crystal	space group	case	method	remark	volume [Å3/atom]
tantalum phosphide	Cmcm	+2% biaxial strain parallel to (001)	SevenNet-0 (machine-learned potential)	doubtful: it relaxed to a cell whose proportions differ from the given one's by over 8%	16
BaHfAsPO8	Cm	+0.8% biaxial strain parallel to (100)	GGA-PBEsol	-	15
CdSn4S2Te3	I4/mmm	-	HSEsol	-	28
L12 trinickel aluminide	-	-1% biaxial strain parallel to (001)	PET-OMat-S (machine-learned potential)	-	11